With PBEsol, we obtain for As substituting for Si (next to 2 Si and 6 Zr) in ZrSi2 [C2/c] (1 in 20) an electronic density of states near the Fermi level (within about 0.4 eV) of 0.311 states/eV per atom.
Calculations on an In-for-Au substitution in hexagonal BaAuGe [P63/mmc] (1 in 8) with TM yield an electronic density of states near the Fermi level (within about 0.4 eV) of 0.670 states/eV per atom.
With r2SCAN+D3(BJ), we obtain for neutral antisite Au on the Rh sublattice (site 1 of 2) in orthorhombic La5Rh2Au [Fmmm] (32-atom cell) an electronic density of states near the Fermi level (within about 0.4 eV) of 1.031 states/eV per atom.
Calculations on NiCu3Al2 [P3m1] with PBEsol+SOC (remark: doubtful: a missing or small moment may come from starting with too little spin, or none) yield an electronic density of states near the Fermi level (within about 0.4 eV) of 0.526 states/eV per atom.
With vdW-DF2, we obtain for tetragonal Hf3MnRu2 [P4/mmm] an electronic density of states near the Fermi level (within about 0.4 eV) of 0.604 states/eV per atom and a highest spin magnetic moment among all atomic sites of 0.001 μB.
With PBEsol+SOC, we obtain for MAX-phase Ti2GaC an electronic density of states near the Fermi level (within about 0.4 eV) of 0.392 states/eV per atom.
With vdW-DF-cx, we obtain for orthorhombic AuCu4Sn3 [Pmm2] an electronic density of states near the Fermi level (within about 0.4 eV) of 0.399 states/eV per atom.
With r²SCAN, we obtain for tetragonal InGa2Sn [P4/nmm] (remark: doubtful) an electronic density of states near the Fermi level (within about 0.4 eV) of 0.499 states/eV per atom.
Calculations on a neutral Ni-on-Nb antisite in Nb2NiSi2 [Immm] (35-atom cell) with r2SCAN+rVV10 yield an electronic density of states near the Fermi level (within about 0.4 eV) of 0.387 states/eV per atom.
With PBEsol, we obtain for a Pb-for-Tl substitution in orthorhombic Li2Tl [Cmcm] (1 in 12) an electronic density of states near the Fermi level (within about 0.4 eV) of 0.281 states/eV per atom.
Calculations on monoclinic BaBiO3 [C2/m] with PBEsol yield an electronic density of states near the Fermi level (within about 0.4 eV) of 0.078 states/eV per atom.
With HSE06, we obtain for Cd substituting for Pd in La2Ir3PdAl4 [P-4m2] (1 in 4) an electronic density of states near the Fermi level (within about 0.4 eV) of 0.539 states/eV per atom.
With r²SCAN, we obtain for Pt substituting for Co (next to 4 Co, 4 Fe and 4 Mn) in Mn3Fe3Co2Ni4 [P4mm] (25% Pt) an electronic density of states near the Fermi level (within about 0.4 eV) of 0.767 states/eV per atom, a spin polarisation near the Fermi level of -21.12 %, a total spin moment ms of the cell of 46.77 μB and a highest spin magnetic moment among all atomic sites of 3.423 μB.
Calculations on neutral antisite Ni on the Yb sublattice in cubic YbNi2 [Fd-3m] (24-atom cell) with r²SCAN (remark: 4f moments left out) yield an electronic density of states near the Fermi level (within about 0.4 eV) of 0.808 states/eV per atom, a spin polarisation near the Fermi level of -36.53 %, a total spin moment ms of the cell of 4.246 μB and a highest spin magnetic moment among all atomic sites of 0.623 μB.
With PBEsol, we obtain for tetragonal Rh3BSn [I4/mcm] an electronic density of states near the Fermi level (within about 0.4 eV) of 0.469 states/eV per atom.
Calculations on trigonal Ru20CuRh11Pt8 [P3m1] with PBEsol yield an electronic density of states near the Fermi level (within about 0.4 eV) of 1.137 states/eV per atom.
With HSE06+D3(BJ), we obtain for orthorhombic Mo2VSnS8 [Imm2] an electronic density of states near the Fermi level (within about 0.4 eV) of 0.135 states/eV per atom, a spin polarisation near the Fermi level of 37.66 % and a highest spin magnetic moment among all atomic sites of 1.275 μB.
With WC, we obtain for a Ga substitutional (site 2 of 2) in 4H-Ag (25% Ga) an electronic density of states near the Fermi level (within about 0.4 eV) of 0.256 states/eV per atom.
Calculations on neutral antisite Mg on the Au sublattice in tetragonal MgSc2Au [P4/mmm] (32-atom cell) with HSEsol yield an electronic density of states near the Fermi level (within about 0.4 eV) of 0.387 states/eV per atom.
With LDA, we obtain for G-phase MnAl12 an electronic density of states near the Fermi level (within about 0.4 eV) of 0.309 states/eV per atom.
With r²SCAN, we obtain for a Zn-for-As substitution in ThCr2Si2-type BaRu2As2 (25% Zn) an electronic density of states near the Fermi level (within about 0.4 eV) of 0.510 states/eV per atom.
Calculations on tetragonal CaY2InN [P4/mmm] with r2SCAN+SOC yield an electronic density of states near the Fermi level (within about 0.4 eV) of 0.220 states/eV per atom.
With HISS, we obtain for ThSi2-type YSi2 an electronic density of states near the Fermi level (within about 0.4 eV) of 0.347 states/eV per atom.
With OFR2, we obtain for Nb9Ni2Pt16 [C2/m] (far pair) an electronic density of states near the Fermi level (within about 0.4 eV) of 0.593 states/eV per atom.